Simulation summary

* attack of HF2⁻ on SiF3-OAl(OH)2(H2O) (a cluster representing aluminum silicate) that breaks the Si–O bond in water, 1 M etchant, 3 more waters treated explicitly, associative channel: PBE0-D3(BJ)/SMD//B3LYP-D4 (remark: this method missed its lab check; another path, with a much lower barrier, may be taken instead; the metal has fewer neighbors than in many solids, so may react far more easily than its film; the metal may hold too few waters; forms with a further bridge, which can be much lower, were left out) effective activation Gibbs energy at 25 °C (maximum rise above the lowest preceding minimum, reactants included) 39.2 kJ mol⁻¹, base-10 logarithm of the per-bond Eyring rate in s⁻¹ at 25 °C and an etchant concentration of 1 mol L⁻¹ 5.9
* V_In near the interface of coherently strained In0.5Ga0.5As on InP(001), 0.8 Å into the InP from interface 1, at a site bonded to 2 As + 2 P, Fermi level at the VBM of In0.5Ga0.5As, against tetragonal In: HSE06 (remark: one site in one model; a broken-symmetry spin state; a hybrid's energy for a metal is a doubtful reference; not checked against measurements) formation energy, charge state -1 4.29 eV
* Zr diffusion in bulk hcp Ru: r²SCAN (remark: this method missed its lab check) Q_d, including any defect formation 4.75 eV
* hydroxylated α-cristobalite SiO2(101) (single silanols, 4.9 OH/nm²), band of the antisymmetric La-O stretch of OH bonded to La (one mode per cell) at the reacting site before the step La-O-H* + Hf(NMe2)4 → La-O-Hf(NMe2)3* + HNMe2 (earlier: LaCp3 binds at O-H and loses Cp as CpH, then H2O replaces the grafted group's Cp with OH, releasing CpH (twice)), computational cell 1.6 nm² in area: rev-vdW-DF2 (remark: not checked against measurements; other bonds also changed, which the equation doesn't show; less sure, as it couples to atoms that were held) infrared intensity I_⊥ (per cell, field perpendicular to the surface plane) 0.2 km/mol
* monoclinic hafnium(IV) oxide, (Ti_Hf–Si_Hf) defect complex, minimum-energy configuration at every charge state: HSE06 (remark: the spin is unsure; the supercell may bias an open shell's anisotropy; not checked against measurements) ε(-1/-2) − E_VBM at ΔV/V = -1.5% (hydrostatic) 4.968 eV, ε(-1/-2) − E_VBM at ΔV/V = +1.5% (hydrostatic) 4.838 eV, Fermi level above E_V at which the stable charge state changes between -1 and -2, with -2% biaxial strain in the (001) plane 5.340 eV, Fermi level above E_V at which the stable charge state changes between -1 and -2, with +2% biaxial strain in the (001) plane 4.582 eV, thermodynamic transition level ε(-1/-2) relative to the valence band maximum, uniaxial stress along [100] giving -1% strain 5.012 eV, thermodynamic transition level ε(-1/-2) relative to the valence band maximum, uniaxial stress along [100] giving +1% strain 4.767 eV
* the aqueous cleavage of the Si-O bond of Si(OH)2-O in the ring Si(OH)2O(SiH2O)4 (a cluster model of SiO2) by two HF, 3 further explicit waters, etchant at 1 mol/L, its parts already together, associative path: ωB97M-V/SMD//B3LYP-D4 (remark: this method missed its lab check) Gibbs energy change ΔG for forming the prereaction complex from the separated reactants at 25 °C 28.4 kJ mol⁻¹, G(TS1) − ΣG(isolated reactants) at 25 °C (Si–F bond formation and 2 H transfers) 50.5 kJ mol⁻¹, Gibbs free energy of the first intermediate (adduct) relative to the separated reactants at 25 °C 39.2 kJ mol⁻¹, ΔG(separated reactants → TS2) at 25 °C (H transfer) 42.6 kJ mol⁻¹, G(INT2, adduct) − G(separated reactants) at 25 °C 37.8 kJ mol⁻¹, Gibbs energy ΔG of the post-reactive complex relative to the reactants at infinite separation (25 °C) 14.3 kJ mol⁻¹
* beta-gallium sesquioxide, (O_i–Sn_Ga) defect complex, charge 0, spin 1/2, on the Ga site with 6 O at a mean 2.00 Å, about C1 symmetry, nucleus: Sn with 7 O at 2.04 to 2.20 Å, part of the defect, 2.2 Å from the atom with the most spin: DD-PBE0 on HSE06 geometries (remark: this charge is never the stable one) ∫(ρ↑ − ρ↓) dV over the atom's Voronoi cell -0.010 electrons
* moly disilicide (No. 139), V_Si–H complex, H with 1 Mo and 4 Si neighbors, including Si vacancy formation, chemical potentials from gaseous H2 for H and the pure element for Si: r2SCAN+rVV10 on rescaled r2SCAN geometries (remark: not checked against measurements; vacancy energies converge slowly with the cell's size in this crystal) solution energy without ZPE correction 2.05 eV, impurity solution energy after r2SCAN zero-point correction 2.06 eV
* ordered Hf0.5Zr0.5O2 (No. 7), (Vac_Zr–W_Hf) defect complex, polar orthorhombic phase, Hf and Zr in alternate (001) planes, charge -3, spin 1/2, about C1 symmetry, nucleus: Zr with 7 O at 2.03 to 2.26 Å, 3.75 Å from the atom with the most spin: r2SCAN on HSE06 geometries (remark: hardly checked against measurements for such a metal; the isotropic part lacks core polarization; in a test radical the isotropic part was over 25% off the all-electron value) anisotropic component (A∥ − A_iso)/2 of the ⁹¹Zr hyperfine tensor -0.86 MHz
* reaction Pt(CH3)3(Cp)* → Pt(CH3)2(Cp)* + CH3* on Si-terminated PtSi(011) (axes b < a < c) precovered with 5.7 Cl per nm², slab area 1.58 × 10⁻¹⁴ cm² per cell: harmonic transition-state theory on r2SCAN+rVV10//rev-vdW-DF2 (remark: the same calculation in rev-vdW-DF2 missed its lab check on clean surfaces' barriers; the surface itself rearranges; may be too fast, as any rise to the separated fragments isn't counted) 200 °C forward rate constant, log10(k/s⁻¹) 0.1, 300 °C forward rate constant, log10(k/s⁻¹) 2.1, 400 °C forward rate constant, log10(k/s⁻¹) 3.5, log10(s_r) at 300 °C, with s_r the reactive sticking coefficient without blocking by the layer -11.8
* interstitial B at the coincidence interface of Pnma NiSi(010) with Ta-terminated WC-type TaN(0001), 1.42 nm² of interface per solute atom, surface cell ratio 5:19, relative rotation 7.4°, residual TaN strain 3.5% / -3%: RPBE (remark: the same calculation in r2SCAN missed its lab check; an idealized interface, with no sites tried inside the TaN; the conductor would break within itself first) Rice-Wang ΔW_sep per solute, solute retained on the cleaved NiSi surface (< 0 embrittling) 0.00 eV
* nonpolar orthorhombic Pbcn polymorph of HfO2 at an La cation fraction of 12.5% and a compensating O-vacancy site fraction of 3.12%, epitaxially strained to the (001) plane of the polar phase at -2% biaxial strain, in its own lowest-energy orientation, single Hf28La4O62 SQS: r2SCAN+rVV10 effective coordination number of La 6.6, mean bond length around La 2.399 Å, effective coordination number of Hf 5.9, mean bond length around Hf 2.087 Å, effective coordination number of O 2.9, mean bond length around O 2.104 Å
* TiSi growth by thermal ALD from sequential pulses of TiI4 and SiH3Cl on Si-terminated TiSi(210) (indexed with b < c < a), doses: 10 Pa for 2 s then 100 Pa for 10 s, with 5 s purges: a mean-field microkinetic model on r2SCAN+rVV10//rev-vdW-DF2 (worse than guessing on published processes) (remark: this model missed its lab check; some by-products' volatility is assumed; no growth of TiSi; that may be false, as this functional puts deposition too far uphill) net number of Si atoms deposited per unit area per cycle at 100 °C 0.00 atoms/nm², net number of Ti atoms deposited per unit area per cycle at 100 °C 0.00 atoms/nm², net number of Si atoms deposited per unit area per cycle at 200 °C 0.00 atoms/nm², net number of Ti atoms deposited per unit area per cycle at 200 °C 0.00 atoms/nm², net number of Si atoms deposited per unit area per cycle at 300 °C 0.00 atoms/nm², net number of Ti atoms deposited per unit area per cycle at 300 °C 0.00 atoms/nm²
* SiCl4 adsorbed on the Si-terminated NiSi2(111) surface pre-covered by 15.6 Ni nm⁻², slab area 1.15 × 10⁻¹⁴ cm² per cell: r2SCAN+rVV10//rev-vdW-DF2 (remark: the same calculation in rev-vdW-DF2 missed its lab check on clean surfaces) adsorption energy E_ads (negative = bound) -1.10 eV
* hydroxyl-covered (0001) face of alpha-Al2O3 with 15.3 bridged OH groups/nm², band of the Al-O stretch of OH bonded to two Al (mixed with the bend of OH bonded to two Al; 2 modes per cell) at the reacting site after the step Ru(dmbd)(CO)3 → Ru(dmbd)(CO)2* + CO (dmbd = 2,3-dimethylbutadiene), computational cell 1.4 nm² in area: PBEsol (remark: such values missed their lab check in r2SCAN+rVV10; the product may have lower forms; less sure, as it couples to atoms that were held) intensity-weighted average harmonic wavenumber 638 cm^-1
* amorphous In-Zn oxide (In:Zn = 5:1), O atom (bonded to 3 In; 3.50 Å from the defect) at an O vacancy holding one H (charge +1; as H on metal; the missing O was bonded to 3 In; nearest metals In at 2.1 Å, In at 2.3 Å, In at 2.4 Å, Zn at 3.1 Å and In at 3.8 Å): r²SCAN (remark: not checked against measurements; a learned potential made the glass; without the cell's charged background, about 0.2 eV higher per unit of positive charge; with the core hole its sign may differ) O 1s BE shift (initial state only) vs. mean O BE of the defect-free film -0.49 eV, change in the atom's initial-state O 1s binding energy on introducing the defect 0.03 eV